DFT results

formula	space group	system	theory	remark	result	experiment
α-iron(II) sulphate	#63	-	HSE06	-	theoretical largest Eg near the Fermi energy 3.743 eV; theoretical energy separation between the highest filled and lowest empty states 3.743 eV; maximum site-projected spin moment 3.582 Bohr magnetons	ordered moment 4.1 μB (orthorhombic, for Fe, 4.2 K)
perovskite YTiO3	#62	-	PBE0-1/3	doubtful	theoretical largest Eg near the Fermi energy 4.114 eV	band gap 1.0 eV (perovskite, Mott insulator)
MgCu2SiSe4	Pmn21	B substituting for Cu, 1 in 8	HSE06	-	theoretical largest Eg near the Fermi energy 1.964 eV; theoretical energy separation between the highest filled and lowest empty states 1.964 eV	-
Ga2Se2Te	#109	As-for-Te substitution, substituted fraction x = 1/6	r2SCAN	doubtful	theoretical largest Eg near the Fermi energy 0.947 eV	-